DFT results

- interfacial O at coincident Mo(110)/w-AlN(000-1) (N-terminated), one solute atom per 0.84 nm², matched at 6:5 surface cells, rotated by 19.5°, AlN strained by 1.4% and -0.6%: PBEsol (remark: not checked against measurements; an idealized interface, with no sites tried inside the AlN; a lower, rearranged form isn't counted) segregation energy at the most stable site, relative to an interstitial site in bulk Mo (negative = favorable segregation) -2.33 eV